zinc blende germanium carbide (space group F-43m, cubic) by HSE06 → volume per atom 11.9 Å3/atom
delafossite AuAlO2 (space group R-3m, rhombohedral) by HSE06 → theoretical smallest direct band-gap energy E_g,dir 2.71 eV